DFT results

compound & case & theory & remark & result \\
\hline
V_O+2H defect near the interface of Al2O3 on GaAs(001) with an Ga-terminated surface & 0.1 Å into the amorphous Al2O3 from interface 1, the upper cation-terminated (001) face of GaAs against Al2O3 & HSE & one site in one model; one charge is only metastable; includes a wider rearrangement of the stack; this method missed its lab check & defect transition level (+2/+1) above EV of GaAs 1.72 eV; defect transition level (0/-2) above EV of GaAs 1.34 eV \\
arsenic vacancy (V_As) in the vicinity of the HfO2/GaAs(110) interface & 5.0 Å into the GaAs from interface 1, the upper (110) face of GaAs against HfO2, site bonded to 4 Ga & HISS & one site in one model; the defect moves or rebonds away from this site; the same calculation in HSE06 missed its lab check & defect transition level (-1/-3) above EV of GaAs 1.06 eV \\